transition-state theory on rev-vdW-DF2//r2SCAN+rVV10 gives the reaction Ru(EtCp)(dmpd) → Ru(EtCp)* + dmpd* (Ru(EtCp)(dmpd) = (2,4-dimethylpentadienyl)(ethylcyclopentadienyl)ruthenium) at a full inhibitor layer of 3-hexyne (bound by hexyne → C6H9* + ½ H2; 2.8 per nm²) on TiN (100), bare (10 Pa gas pressure, 1.78 nm² cell) (remark: not checked against measurements; from a constrained structure, not a true saddle; the final products' energy is unknown; with estimated vibrations) a lg(r$_{net}$ / s⁻¹) per site, competing pathways excluded, T = 150 °C of -58.4, a lg(r$_{net}$ / s⁻¹) per site, competing pathways excluded, T = 250 °C of -47.5 and a lg(r$_{net}$ / s⁻¹) per site, competing pathways excluded, T = 350 °C of -40.1.

transition-state theory on rev-vdW-DF2//r2SCAN+rVV10 gives the reaction AcOH → C2H4O2* (in which the surface's Si-Si bond parts; AcOH = acetic acid) on Si(100) (2×1) reconstructed surface with every dimer atom capped by one H (10 Pa gas pressure, 1.18 nm² cell) (remark: this method missed its lab check on sticking probabilities; with estimated vibrations) a lg(r$_{net}$ / s⁻¹) per site, competing pathways excluded, T = 150 °C of -14.6, a lg(r$_{net}$ / s⁻¹) per site, competing pathways excluded, T = 250 °C of -11.8, a lg(r$_{net}$ / s⁻¹) per site, competing pathways excluded, T = 350 °C of -9.8 and a lg(r$_{net}$ / s⁻¹) per site, competing pathways excluded, T = 450 °C of -9.2.

transition-state theory on rev-vdW-DF2//r2SCAN+rVV10 predicts that the reaction Ru(tmm)(CO)3 → C7H5O3Ru* + H* (by C-H scission; Ru(tmm)(CO)3 = tricarbonyl(trimethylenemethane)ruthenium) at a full inhibitor layer of HCOOH (bound by HCOOH → CHO2* + ½ H2; 7.6 per nm²) on clean (0001) facet of Ru (10 Pa gas pressure, 1.57 nm² cell) (remark: not checked against measurements; a higher saddle may lie on the way; an unconfirmed saddle; assumes that the H is carried off; the inhibitors move aside, over an unknown barrier; with estimated vibrations) has a lg(r$_{net}$ / s⁻¹) per site, competing pathways excluded, T = 150 °C of -32.7, a lg(r$_{net}$ / s⁻¹) per site, competing pathways excluded, T = 250 °C of -26.7 and a lg(r$_{net}$ / s⁻¹) per site, competing pathways excluded, T = 350 °C of -22.6.

transition-state theory on optB88-vdW//r2SCAN+rVV10 predicts that the reaction butanal → C4H7O* + H* (by C-H scission) on clean (110) facet of W (10 Pa gas pressure, 1.13 nm² cell) (remark: r2SCAN+rVV10 missed its lab check on sticking probabilities; assumes that the H is carried off) has a lg(r$_{net}$ / s⁻¹) per site, competing pathways excluded, T = 150 °C of 4.5, a lg(r$_{net}$ / s⁻¹) per site, competing pathways excluded, T = 250 °C of 4.4, a lg(r$_{net}$ / s⁻¹) per site, competing pathways excluded, T = 350 °C of 4.4 and a lg(r$_{net}$ / s⁻¹) per site, competing pathways excluded, T = 450 °C of 4.4.

transition-state theory on rev-vdW-DF2//r2SCAN+rVV10 gives the reaction Mo(CO)6 → Mo(CO)5* + CO at a full inhibitor layer of acetylacetone (enol) (bound by Hacac + NH2* → C5H7O2* + NH3; 3.4 per nm²) on amorphous Si$_{3}$N$_{4}$ film surface with NH$_{2}$ and NH site densities of 4.3 and 4.3 nm⁻², respectively (10 Pa gas pressure, 1.16 nm² cell) (remark: not checked against measurements; from a constrained structure, not a true saddle; its edge-sharing tetrahedra may be unusually reactive; one patch of a glass that a learned potential made; the final products' energy is unknown; the slab has a lower form; with estimated vibrations) a lg(r$_{net}$ / s⁻¹) per site, competing pathways excluded, T = 150 °C of -69.8, a lg(r$_{net}$ / s⁻¹) per site, competing pathways excluded, T = 250 °C of -56.5 and a lg(r$_{net}$ / s⁻¹) per site, competing pathways excluded, T = 350 °C of -47.5.

transition-state theory on r2SCAN+rVV10 gives the reaction O-[C3H9Si]* + InMe3 → O-InMe2* + [C3H9Si]Me (InMe3 = trimethylindium) at a full inhibitor layer of (dimethylamino)trimethylsilane (bound by SiMe3(NMe2) + H* → SiC3H9* + C2H7N; 2.8 per nm²) on amorphous SiO$_{2}$ surface bearing 4.1 OH groups per nm² (10 Pa gas pressure, 1.45 nm² cell) (remark: not checked against measurements; one patch of a glass that a learned potential made; the slab has a lower form; with estimated vibrations) a lg(r$_{net}$ / s⁻¹) per site, competing pathways excluded, T = 150 °C of -21.9, a lg(r$_{net}$ / s⁻¹) per site, competing pathways excluded, T = 250 °C of -18.3 and a lg(r$_{net}$ / s⁻¹) per site, competing pathways excluded, T = 350 °C of -15.8.

transition-state theory on r2SCAN+rVV10 gives the reaction [C2H5S]* + Hf(NMe2)4 → NMe2* + [C2H5S]Hf(NMe2)3 (Hf(NMe2)4 = tetrakis(dimethylamido)hafnium) at a full inhibitor layer of ethanethiol (bound by EtSH + OH* → C2H5S* + H2O; 3.3 per nm²), less one molecule per cell, on amorphous HfO2 with 6.7 OH per nm² (1.19 nm² cell, gas at 10 Pa) (remark: not checked against measurements; an unconfirmed saddle; in the adsorbed product the ligand only bridges to the surface; one patch of a glass that a learned potential made; the separated products may be too high; with estimated vibrations) a lg(r$_{net}$ / s⁻¹) per site, competing pathways excluded, T = 150 °C of -3.4, a lg(r$_{net}$ / s⁻¹) per site, competing pathways excluded, T = 250 °C of -4.2 and a lg(r$_{net}$ / s⁻¹) per site, competing pathways excluded, T = 350 °C of -4.8.

transition-state theory on r2SCAN+rVV10 predicts that the reaction Mo(CO)6 → Mo(CO)5* + CO at a full inhibitor layer of isopropanol (bound by iPrOH + OH* → C3H7O* + H2O; 3.6 per nm²), less one molecule per cell, on amorphous Al2O3 with 7.2 OH per nm² (1.11 nm² cell, gas at 10 Pa) (remark: not checked against measurements; one patch of a glass that a learned potential made; the slab has a lower form; with estimated vibrations) has a lg(r$_{net}$ / s⁻¹) per site, competing pathways excluded, T = 150 °C of -12.2, a lg(r$_{net}$ / s⁻¹) per site, competing pathways excluded, T = 250 °C of -9.9 and a lg(r$_{net}$ / s⁻¹) per site, competing pathways excluded, T = 350 °C of -8.3.

transition-state theory on r2SCAN+rVV10 predicts that the reaction Hf(OiPr)4 → C12H27HfO4* + H* (by C-H scission; Hf(OiPr)4 = tetraisopropoxohafnium) on bare Mo(110) (1.54 nm² cell, gas at 10 Pa) (remark: this method missed its lab check on sticking probabilities; with estimated vibrations) has a lg(r$_{net}$ / s⁻¹) per site, competing pathways excluded, T = 150 °C of 4.1, a lg(r$_{net}$ / s⁻¹) per site, competing pathways excluded, T = 250 °C of 4.1, a lg(r$_{net}$ / s⁻¹) per site, competing pathways excluded, T = 350 °C of 4.0 and a lg(r$_{net}$ / s⁻¹) per site, competing pathways excluded, T = 450 °C of 4.0.

transition-state theory on r2SCAN+rVV10 gives the reaction [C2H3O2]* + HfCl4 → Cl* + [C2H3O2]HfCl3* at a full inhibitor layer of acetic acid (bound by AcOH + OH* → C2H3O2* + H2O; 4.1 per nm²), less one molecule per cell, on model native oxide of Mo: a-MoO$_{3}$, 4.1 OH nm⁻² (10 Pa gas pressure, 1.46 nm² cell) (remark: not checked against measurements; a structure isn't fully relaxed; one patch of a glass that a learned potential made; other bonds change too; the product can fall back, so it assumes a further step that takes 1 s; the reference layer relaxed to a lower form; with estimated vibrations) a lg(r$_{net}$ / s⁻¹) per site, competing pathways excluded, T = 150 °C of 1.7, a lg(r$_{net}$ / s⁻¹) per site, competing pathways excluded, T = 250 °C of -1.3 and a lg(r$_{net}$ / s⁻¹) per site, competing pathways excluded, T = 350 °C of -3.3.

transition-state theory on r2SCAN+rVV10 predicts that the reaction Hf(NMe2)4 → Hf(NMe2)3* + NMe2* (Hf(NMe2)4 = tetrakis(dimethylamido)hafnium) on amorphous TiO$_{2}$ surface bearing 4.1 OH groups per nm² (10 Pa gas pressure, 1.46 nm² cell) (remark: this method missed its lab check on sticking probabilities; one patch of a glass that a learned potential made; the product can fall back, so it assumes a further step that takes 1 s; with estimated vibrations) has a lg(r$_{net}$ / s⁻¹) per site, competing pathways excluded, T = 150 °C of -8.3, a lg(r$_{net}$ / s⁻¹) per site, competing pathways excluded, T = 250 °C of -6.4, a lg(r$_{net}$ / s⁻¹) per site, competing pathways excluded, T = 350 °C of -6.9 and a lg(r$_{net}$ / s⁻¹) per site, competing pathways excluded, T = 450 °C of -8.6.

transition-state theory on rev-vdW-DF2//r2SCAN+rVV10 predicts that the reaction Hf(NMe2)4 → C8H23HfN4* + H* (by C-H scission; Hf(NMe2)4 = tetrakis(dimethylamido)hafnium) at a full inhibitor layer of ethanol (bound by EtOH → C2H5O* + ½ H2; 4.2 per nm²), less one molecule per cell, on clean (111) facet of Pt (10 Pa gas pressure, 1.67 nm² cell) (remark: not checked against measurements; assumes that the H is carried off; from a constrained structure, not a true saddle; with estimated vibrations) has a lg(r$_{net}$ / s⁻¹) per site, competing pathways excluded, T = 150 °C of 4.1, a lg(r$_{net}$ / s⁻¹) per site, competing pathways excluded, T = 250 °C of 4.1 and a lg(r$_{net}$ / s⁻¹) per site, competing pathways excluded, T = 350 °C of 4.0.

transition-state theory on HSE06-D3(BJ)//r2SCAN+rVV10 predicts that the reaction O-H* + Ru(tmm)(CO)3 → O-Ru(CO)3(tmm·H)* (Ru(tmm)(CO)3 = tricarbonyl(trimethylenemethane)ruthenium) at a full inhibitor layer of acetic acid (bound by AcOH + OH* → C2H3O2* + H2O; 3.9 per nm²), less one molecule per cell, on amorphous Ta$_{2}$O$_{5}$ surface bearing 4.7 OH groups per nm² (10 Pa gas pressure, 1.27 nm² cell) (remark: not checked against measurements; one patch of a glass that a learned potential made; the product can fall back, so it assumes a further step that takes 1 s; the slab has a lower form; with estimated vibrations) has a lg(r$_{net}$ / s⁻¹) per site, competing pathways excluded, T = 150 °C of -6.1, a lg(r$_{net}$ / s⁻¹) per site, competing pathways excluded, T = 250 °C of -7.3 and a lg(r$_{net}$ / s⁻¹) per site, competing pathways excluded, T = 350 °C of -8.4.

transition-state theory on r2SCAN+rVV10 gives the reaction C2H3O2* → C2H3O* + O* at a full inhibitor layer of acetic acid (bound by AcOH → C2H3O2* + ½ H2; 6.7 per nm²) on clean (111) facet of Cu (supercell area of 1.48 nm²) (remark: this method missed its lab check on layers' densities and losses; faster ways of decomposing weren't searched; the product can fall back, so it assumes a further step that takes 1 s; the products may lie far above their lowest places) a lg(r$_{net}$ / s⁻¹) per site, competing pathways excluded, T = 150 °C of -26.5, a lg(r$_{net}$ / s⁻¹) per site, competing pathways excluded, T = 250 °C of -21.5, a lg(r$_{net}$ / s⁻¹) per site, competing pathways excluded, T = 350 °C of -18.0 and a lg(r$_{net}$ / s⁻¹) per site, competing pathways excluded, T = 450 °C of -15.5.